formula; symmetry; system; method; result
tetragonal SnCdSe2; P4/mmm; on the lattice of SnGeSe2; DFT (PBEsol); "mean NN distance 2.881 Å; ⟨d⟩ from the Cd site to its 6 NNs 2.882 Å"
AgP2BiSe6; -; sheet, +3% biaxial strain in its plane; DFT (PBE); "mean NN distance 2.373 Å; separation of the outermost nuclei along the surface normal 3.519 Å; shortest Se–neighbor distance in the first coordination shell 2.220 Å; maximum distance from Se to its first-shell neighbors 2.221 Å"
orthorhombic IF3; Cmc2_1; +1.5% shear strain between [001] and [010]; rev-vdW-DF2; "mean NN distance 2.017 Å; shortest F–neighbor distance in the first coordination shell 1.943 Å; maximum distance from F to its first-shell neighbors 2.262 Å"
orthorhombic FeCoMnNi; Pmmm; on the lattice of FeCoPdNi; DFT (PBEsol); "mean NN distance 2.525 Å; ⟨d⟩ from the Mn site to its 12 NNs 2.554 Å"
α-quartz GeO2; -; +1.5% uniaxial strain along [1-100], other dimensions held; DFT (PBEsol); "mean NN distance 1.753 Å; shortest Ge–neighbor distance in the first coordination shell 1.752 Å; maximum distance from Ge to its first-shell neighbors 1.759 Å"
RuCoB2; I-4m2; on the lattice of FeCoB2; DFT (PBEsol); "mean NN distance 1.892 Å; ⟨d⟩ from the Ru site to its 7 NNs 2.179 Å"
monoclinic Ti2SnMoS8; C2/m; +3.6% shear strain between [010] and [100]; DFT (PBEsol); "mean NN distance 2.412 Å; shortest S–neighbor distance in the first coordination shell 2.392 Å; maximum distance from S to its first-shell neighbors 2.618 Å"
SrHfS6; -; two-dimensional crystal; DFT (PBEsol); "mean NN distance 2.604 Å; separation of the outermost nuclei along the surface normal 8.379 Å; a-axis length 3.602 Å; mean first-shell distance at the S site 2.755 Å"
monoclinic ordered W0.6Mo0.4C; Cm; +1.5% biaxial strain in the (100) plane, other dimensions held; DFT (PBEsol); "mean NN distance 2.193 Å; shortest Mo–neighbor distance in the first coordination shell 2.195 Å; maximum distance from Mo to its first-shell neighbors 2.227 Å"
Cu2MnSn; Cmcm; -2.25% biaxial strain in the (100) plane, other dimensions held; r2SCAN meta-GGA; "mean NN distance 2.630 Å; shortest Cu–neighbor distance in the first coordination shell 2.603 Å; maximum distance from Cu to its first-shell neighbors 3.021 Å"
rhombohedral Hf2CSi; R-3m; +2.25% shear strain between [11-20] and [0001]; DFT (PBE); "mean NN distance 2.401 Å; shortest C–neighbor distance in the first coordination shell 2.280 Å; maximum distance from C to its first-shell neighbors 2.288 Å"
BN; -; two-dimensional crystal, +0.75% biaxial strain in its plane; DFT (PBE); "mean NN distance 1.461 Å; separation of the outermost nuclei along the surface normal 0.000 Å; shortest B–neighbor distance in the first coordination shell 1.461 Å; maximum distance from B to its first-shell neighbors 1.461 Å"
SnSSe; -; two-dimensional crystal, -2% biaxial strain in its plane; DFT (PBEsol); "mean NN distance 2.606 Å; separation of the outermost nuclei along the surface normal 3.114 Å; shortest S–neighbor distance in the first coordination shell 2.575 Å; maximum distance from S to its first-shell neighbors 2.575 Å"
orthorhombic Co2C; Pnnm; +4.5% shear strain between [001] and [010]; r2SCAN meta-GGA; "mean NN distance 1.867 Å; shortest C–neighbor distance in the first coordination shell 1.867 Å; maximum distance from C to its first-shell neighbors 1.909 Å"
monoclinic IrRhPd2; C2/m; -3% uniaxial strain along [001], other dimensions held; DFT (PBEsol); "mean NN distance 2.650 Å; shortest Pd–neighbor distance in the first coordination shell 2.648 Å; maximum distance from Pd to its first-shell neighbors 2.715 Å"
rhombohedral ZnS; R3m; +3% shear strain between [11-20] and [0001]; DFT (PBE); "mean NN distance 2.352 Å; shortest S–neighbor distance in the first coordination shell 2.351 Å; maximum distance from S to its first-shell neighbors 2.365 Å"